## 4H-SiC, B substitutional on C (B_{C}), 4H polytype, charge +1, spin 1, on the quasi-cubic site of C, about Cs symmetry, nucleus: Si with 4 C at 1.88 to 1.90 Å, 4.77 Å from the atom with the most spin, mean of 2 alike
PBEsol on HSE06 geometries results
remark: the ground state is unsure
net spin on the atom (in its Voronoi cell): 0.013 electrons

## RP Sr2HfO4, biaxially strained (001) film, ε = +2%, space group P42/ncm
r²SCAN+rVV10 results
remark: not checked against measurements
mean bond length of Sr: 2.618 Å
shortest bond of Sr: 2.394 Å
effective coordination number of Sr: 6.4
largest displacement of Sr from its ideal site: 0.16 Å
mean bond length of Hf: 2.093 Å
shortest bond of Hf: 2.071 Å

## anation of aqueous [Ni(H2O)6]²⁺ by Cl⁻ yielding [NiCl(H2O)5]⁺ + H2O
r²SCAN-D4/SMD//B3LYP-D4 with 12 explicit outer waters results
remark: the same calculation in ωB97M-V/SMD missed its lab check; the method's mean absolute error on like measurements is 1.9 log units
log10 of the binding constant at 25 °C: -0.2

## wurtzite AlN in P63mc, Mo on Al's site, charge +1, 2 unpaired electrons, no free-carrier scattering, 1e20 defects/cm³, averaged over directions
HSE06 (partly with r²SCAN force constants) + T-matrix and Boltzmann transport results
remark: the same calculation in r2SCAN missed its lab check on dopants that give free carriers; the defect's scattering is probably a little low; leaves out scattering by the defect's spin or reorientation
reduction of the lattice thermal conductivity at 300 K: 61 %
added thermal resistivity at 300 K: 4.6 m K/kW

## wurtzite Al0.67Sc0.33N co-doped with Be on 8.33% of cation sites and O on 8.33% of anion sites, zero external stress, random alloy modelled by one Al28Sc16Be4N44O4 SQS
LDA results
longitudinal sound speed along c at open circuit: 7.87 km/s

## the gas-phase dissociation PtCl2(CO)⁺ → PtCl(CO) + Cl⁺
ωB97M-V//ωB97X-D3(BJ) results
remark: not checked against measurements
dissociation energy at 0 K: 5.49 eV

## non-crystalline Si3N4 with 4.3 surface NH2 and 4.3 surface NH per square nanometer, reaction C4H7O2* + H* → nPrCOOH at a full inhibitor layer of butanoic acid (bound by nPrCOOH + NH2* → C4H7O2* + NH3; 4.3 per nm²), lateral cell area: 1.16 nm²
transition-state theory on optB88-vdW//r²SCAN+rVV10 results
remark: r2SCAN+rVV10 missed its lab check on layers' densities and losses; a higher saddle may lie on the way; its edge-sharing tetrahedra may be unusually reactive; one patch of a glass that a learned potential made; the loss may only thin the layer; the slab has a lower form; with estimated vibrations
log10 of the net rate per site in s⁻¹, ignoring competing reactions (150 °C): -33.2
log10 of the net rate per site in s⁻¹, ignoring competing reactions (250 °C): -23.5
log10 of the net rate per site in s⁻¹, ignoring competing reactions (350 °C): -16.9
log10 of the net rate per site in s⁻¹, ignoring competing reactions (450 °C): -12.2

## bare TiN(100), full inhibitor layer of 1,3-dimethylimidazol-2-ylidene (bound by IMe → C5H7N2* + ½ H2), 1.78 nm² cell, 3.4 molecules per nm²
optB88-vdW//r²SCAN+rVV10 results
remark: r2SCAN+rVV10 missed its lab check on layers' densities and losses
mean reaction energy per molecule: -1.53 eV
reaction energy of putting back the most weakly held molecule: -1.43 eV